DFT results

crystal, space group, system, functional, remark, result
HgZnS2, P2, "+2.4% uniaxial strain along [001], other dimensions held", PBE, -, hole effective mass (harmonic mean over directions) 0.772 m_0
GaBP2, P-4m2, -, LDA, doubtful: the gap is so narrow that the bands may be inverted, hole effective mass (harmonic mean over directions) 0.242 m_0
ZrHfO4, "C2, #5", -, PBE, doubtful, hole effective mass (harmonic mean over directions) 1.868 m_0
Sn3SO6, -, two-dimensional structure, LDA, -, hole effective mass (harmonic mean over directions) 1.053 m_0
CdZnW2O8, P2, -, PBE, doubtful, hole effective mass (harmonic mean over directions) 1.157 m_0
orthorhombic tridymite (SiO2), C2221, +2% biaxial strain in the (001) plane, SCAN, doubtful, hole effective mass (harmonic mean over directions) 2.671 m_0
rock-salt lithium chloride, "Fm-3m, #225", "+4.5% biaxial strain in the (110) plane, other dimensions held", r²SCAN, doubtful, hole effective mass (harmonic mean over directions) 1.212 m_0
SnSi2O6, C2, -0.75% biaxial strain in the (001) plane, PBEsol, doubtful, hole effective mass (harmonic mean over directions) 3.158 m_0
In2Ga2AlSb5, C222, -, r²SCAN, -, hole effective mass (harmonic mean over directions) 0.066 m_0; energy relative to the C2 ordering 0.301 meV per atom
cubic cadmium difluoride, -, at 8 GPa, rSCAN, -, hole effective mass (harmonic mean over directions) 2.749 m_0
γ-Si3N4, Fd-3m, -, BLYP, -, hole effective mass (harmonic mean over directions) 0.830 m_0
Cu3Cl2Br, "Immm, #71", -, revPBE, doubtful, hole effective mass (harmonic mean over directions) 0.969 m_0
HfTiGe2O8, "Pm, #6", +2.4% uniaxial strain along [010], PBEsol, doubtful, hole effective mass (harmonic mean over directions) 3.485 m_0
magnesium titanium trioxide, "P4mm, #99", -, r2SCAN+D3(BJ), doubtful, hole effective mass (harmonic mean over directions) 1.394 m_0
Sc2AlN3, "Immm, #71", -1.5% biaxial strain in the (001) plane, PBEsol, doubtful: the gap is so narrow that the bands may be inverted, hole effective mass (harmonic mean over directions) 0.392 m_0
K2AgAlCl6, "Fm-3m, #225", "+1.6% biaxial strain in the (001) plane, other dimensions held", PBEsol, doubtful, hole effective mass (harmonic mean over directions) 1.022 m_0
RuS2, Pa-3, on the lattice of RuSe2, PBEsol, -, hole effective mass (harmonic mean over directions) 1.135 m_0
BaH2GeO4, "I-42d, #122", at 6 GPa, PBEsol, doubtful, hole effective mass (harmonic mean over directions) 3.907 m_0
Janus SnSSe, "P3m1, #156", -1.5% biaxial strain in the (0001) plane, LDA, doubtful, hole effective mass (harmonic mean over directions) 0.416 m_0
moschelite (dimercury diiodide), -, at 2 GPa, rev-vdW-DF2, -, hole effective mass (harmonic mean over directions) 0.382 m_0
In2GaAl3P6, "P-4m2, #115", -3% biaxial strain in the (110) plane, r²SCAN, -, hole effective mass (harmonic mean over directions) 0.286 m_0; E_strain 16.30 meV per atom; half-trace of the in-plane stress tensor (compression negative) -4.067 GPa
Sr2HfGeO6, "Fm-3m, #225", -, r²SCAN, doubtful, hole effective mass (harmonic mean over directions) 1.190 m_0
BaB2S4, Cc, -, PBEsol+D3, -, hole effective mass (harmonic mean over directions) 1.251 m_0
LiAlS2, R3m, on the lattice of LiAlSe2, PBE+D3(BJ), doubtful, hole effective mass (harmonic mean over directions) 1.016 m_0
bismuth sulphide, "Pnma, #62", on the lattice of Bi2Se3, RPBE, -, hole effective mass (harmonic mean over directions) 1.098 m_0
NaBiSe2, R-3m, -, PW91, doubtful, hole effective mass (harmonic mean over directions) 0.735 m_0
yttrium orthoniobate, "P-4m2, #115", -, revPBE, doubtful, hole effective mass (harmonic mean over directions) 1.390 m_0
Sr2CaMoO6, "Fm-3m, #225", at 4.5 GPa, r²SCAN, doubtful, hole effective mass (harmonic mean over directions) 1.542 m_0
LaTiNO2, "Pmma, #51", -, MS2, -, hole effective mass (harmonic mean over directions) 0.491 m_0
disodium metasilicate, "Cmc2_1, #36", -, PBE, doubtful, hole effective mass (harmonic mean over directions) 3.284 m_0
inverse spinel magnesium orthostannate, "Imma, #74", -, PBE+D3, doubtful, hole effective mass (harmonic mean over directions) 2.314 m_0
Cu2PbO2, "C2/c, #15", +2.25% shear strain between [001] and [010], PBEsol, doubtful, hole effective mass (harmonic mean over directions) 1.346 m_0